Simulation summary

PBEsol+U+V (U and V by linear response) predicts that Ti₂VO₅ (space group C2/c, No. 15) (element: V) has a DFT+U+V bandgap Eg (PBEsol functional) of 2.58 eV. PBEsol+U+V (U and V by linear response) gives KGe₂V₃O₉ (space group P6₃/mmc, No. 194) (element: V) a DFT+U+V bandgap Eg (PBEsol functional) of 2.93 eV.